First-principles data

C4H9NO2S [P-1] / r2SCAN+rVV10 shifted to the HSE06 gap / photon energy at which the direct absorption coefficient reaches 1 μm⁻¹: 5.83 eV / calculated absorption onset energy minus bandgap: 0.19 eV / photon energy at which the direct absorption coefficient reaches 10 μm⁻¹: 7.20 eV / absorption coefficient at 589 nm from direct transitions: 0.00 per μm / ideal solar cell efficiency for a 0.5 μm thick absorber with direct absorption only: 0.0 %
MoYC₂ [Pnma] / r²SCAN / Y 4d orbital occupancy per atom: 2.0 / Mo 4d orbital occupancy per atom: 4.8 / C 2p orbital occupancy per atom: 3.2 / centroid of the occupied C 2p PDOS (E_F = 0): -3.38 eV